Computed values

bare RuAl(110), ordered monolayer of the phosphonic acid C6H7O3P (R-PO(OH)2 → RPO3* + H2, R = phenyl) / BEEF-vdW on rev-vdW-DF2 geometries (remark: this kind of calculation missed its lab check; r2SCAN+rVV10's magnetism here may be an artefact; at one density or more, the molecules pull a cation off the surface, and may etch it) / packing density with the lower energy per molecule (3.19 vs. 3.99): 3.19 molecules/nm²
gas-phase reaction Sn(Me-amd)2 + H2O → Sn(OH)(Me-amd) + HMe-amd, Me-amd: N,N'-dimethylacetamidinato / transition-state theory on CCSD(T)//PBE0-D3(BJ) (remark: not checked against measurements; the saddle lies below the separated products; the reactants first form a complex; the barrier from the reactants' complex may be much higher) / base-10 logarithm of the per-molecule reaction rate in s⁻¹ at 400 °C and p(co-reactant) = 100 Pa: 2.9
adatom of nitrogen on the TiSi(210) surface terminated by a mixed silicon–titanium layer, axes b < c < a, 1.0 N atoms/nm², most stable site / r²SCAN+rVV10 on rescaled rev-vdW-DF2 geometries (remark: the same calculation in rev-vdW-DF2 missed its lab check on pure metals) / E_ads(N) vs. NH3(g) − 3/2 H2(g) (exothermic if < 0): -0.29 eV
bare Pt(111), C atom (bonded to H, N and C, and to Pt of the surface; one of 2 alike) of intact adsorbed pyridine, coverage 0.94 per nm² / r²SCAN ΔSCF on r²SCAN+rVV10 geometries (remark: its lab check passed, but had no case like this) / C 1s BE (vs. EF, one-point calibration to experiment): 284.94 eV
an extra Zr atom in amorphous Mo2C, relaxed from the largest voids, mean over sites / r²SCAN (remark: not checked against measurements; a learned potential made the glass) / solution energy relative to bulk Zr: 0.09 eV
gas-phase protolysis Sb(N(CH3)2)3 + N2H4 → Sb(N(CH3)2)2(NH2NH) + HN(CH3)2 / r²SCAN-D4//ωB97X-D3(BJ) (remark: the same calculation in ωB97M-V missed its lab check on activation energies; part of the path wasn't followed, so the barrier may be higher) / enthalpic barrier at 298 K from infinitely separated reactants along the singlet reaction path: 43.5 kJ/mol
ZrSi2 (space group Cmcm), free-standing 1.73 nm thick (010) film, 11 atomic layers, both faces Si-terminated and cut 2.14 Å above the next Zr layer, 300 K, current along [100] / RPBE on rescaled r²SCAN geometries (remark: not checked against measurements) / G_ball/W (ΔEF = -0.2 eV): 13.2 G₀/nm / G_ball/W (ΔEF = -0.1 eV): 12.4 G₀/nm / G_ball/W (ΔEF = +0.1 eV): 11.8 G₀/nm / G_ball/W (ΔEF = +0.2 eV): 11.7 G₀/nm
pristine monoclinic HfO2(-111), surface Hf atom (bonded to 6 O, and to O of the adsorbate; 1.3 Å below the adsorbate-free surface's top heavy atom) beside intact adsorbed H2O2, coverage 0.76 × 10¹⁴ cm⁻² / HSE06 ΔSCF on r²SCAN+rVV10 geometries (remark: its lab check passed, but had no case like this; its calibration, in a metal, may not carry over; at best metastable, as a reacted form is lower; less sure for a transition metal in a compound) / Hf 4f7/2 BE (vs. E_vac of the adsorbate-free surface, one-point calibration to experiment): 21.59 eV